Computed values

Task: estimate the LAK on r²SCAN geometries result for the O atom (of those within 4 Å) whose 1s level changes most at interstitial H (charge -1) in amorphous InGaZnO4 (cooled at 270 K/ps) (remark: such values missed their lab check; a learned potential made the glass; some sites aren't minima in HSE06; some sites include a lasting rearrangement of the glass; most sites probably have a lower form).
Answer: average magnitude of C_Q = e²qQ/h for ¹⁷O over the 3 sites with a bonding environment of 1 In and 2 Ga 5.09 MHz, size of the quadrupole coupling C_Q of ¹⁷O (mean over the 4 sites where it's bonded to 1 In, 1 Ga and 1 Zn) 5.29 MHz and size of the quadrupole coupling C_Q of ¹⁷O (mean over the 4 sites where it's bonded to 1 In, 1 Ga and 2 Zn) 2.56 MHz